DFT results

1. NbRhS4 in Pmn21, No. 31: r2SCAN+rVV10 nearest neighbours (Nb–S) 2.32 Å, nearest neighbours (Rh–S) 2.36 Å
2. YAuTe2 in R3m, No. 160: r2SCAN+rVV10 nearest neighbours (Au–Te) 2.76 Å, nearest neighbours (Y–Au) 3.00 Å
3. ICl3 in P21/c, No. 14: r2SCAN+rVV10 nearest neighbours (I–Cl) 2.40 Å
4. PbVO3Cl in Pnma, No. 62: r2SCAN+rVV10 nearest neighbours (V–O) 1.61 Å, nearest neighbours (Pb–O) 2.53 Å, nearest neighbours (Pb–Cl) 2.82 Å
5. Ti2IBrCl2 in Pmn21, No. 31: r2SCAN+U+rVV10 nearest neighbours (Ti–Cl) 2.56 Å, nearest neighbours (Ti–Br) 2.71 Å, nearest neighbours (Ti–I) 2.89 Å
6. PuTeCl in P21/m, No. 11: r2SCAN+rVV10 nearest neighbours (Pu–Cl) 2.84 Å, nearest neighbours (Pu–Te) 3.13 Å
7. Sc5Hf3N8 in R-3m, No. 166: DFT (r2SCAN) nearest neighbours (Hf–N) 2.23 Å, nearest neighbours (Sc–N) 2.25 Å
8. HfZrBi4 in P2/m, No. 10: r2SCAN+rVV10 nearest neighbours (Hf–Bi) 3.14 Å, nearest neighbours (Zr–Bi) 3.15 Å
9. SnGeTe2 in Pm, No. 6: r2SCAN+rVV10 nearest neighbours (Ge–Te) 2.81 Å, nearest neighbours (Sn–Te) 3.03 Å
10. LaBN2 in P-1: DFT (r2SCAN) nearest neighbours (B–N) 1.44 Å, nearest neighbours (La–N) 2.40 Å
11. KV4O10 in Cmcm, No. 63: DFT (r2SCAN) nearest neighbours (V–O) 1.59 Å, nearest neighbours (K–O) 2.84 Å
12. MgMnSb2S4Br2 in C2/m: r2SCAN+rVV10 nearest neighbours (Sb–S) 2.49 Å, nearest neighbours (Mn–S) 2.50 Å, nearest neighbours (Mg–S) 2.62 Å, nearest neighbours (Mg–Br) 2.64 Å
13. Li4InAsO6 in C2, No. 5: DFT (r2SCAN) nearest neighbours (As–O) 1.85 Å, nearest neighbours (Li–O) 1.97 Å, nearest neighbours (In–O) 2.15 Å
14. TlPtSe in C2/m: r2SCAN+rVV10 nearest neighbours (Pt–Se) 2.44 Å, nearest neighbours (Tl–Pt) 2.86 Å
15. Bi2MnTe4 in R-3m, No. 166: r2SCAN+rVV10 nearest neighbours (Mn–Te) 2.93 Å, nearest neighbours (Bi–Te) 3.03 Å
16. monoclinic AlNbO4: DFT (r2SCAN) nearest neighbours (Nb–O) 1.79 Å, nearest neighbours (Al–O) 1.84 Å
17. ZrSe5 in Cmcm, No. 63: r2SCAN+rVV10 nearest neighbours (Se–Se) 2.37 Å, nearest neighbours (Zr–Se) 2.73 Å
18. Ca2B6O11 in P21/c, No. 14: DFT (r2SCAN) nearest neighbours (B–O) 1.36 Å, nearest neighbours (Ca–O) 2.34 Å
19. Ba2SrPt in Cmcm, No. 63: r2SCAN+rVV10 nearest neighbours (Sr–Pt) 3.03 Å, nearest neighbours (Ba–Pt) 3.30 Å
20. orthorhombic SnSe in Pnma, No. 62: r2SCAN+rVV10 nearest neighbours (Sn–Se) 2.76 Å
21. Ba(BF4)(PF6) in P-62m, No. 189: DFT (r2SCAN) nearest neighbours (B–F) 1.39 Å, nearest neighbours (P–F) 1.59 Å, nearest neighbours (Ba–F) 2.59 Å
22. BaPt2S3 in P41212, No. 92: DFT (r2SCAN) nearest neighbours (Pt–S) 2.30 Å, nearest neighbours (Ba–S) 3.19 Å
23. ScPSe2S2 in P-1, No. 2: r2SCAN+rVV10 nearest neighbours (P–S) 2.06 Å, nearest neighbours (P–Se) 2.16 Å, nearest neighbours (Sc–S) 2.65 Å
24. U2O2Cl5 in Cmmm, No. 65: r2SCAN+U nearest neighbours (U–O) 2.06 Å, nearest neighbours (U–Cl) 2.75 Å